Simulation summary

WGeSi (space group I4mm) was studied in PBE+SOC, where its calculated band gap equals 0.0 eV.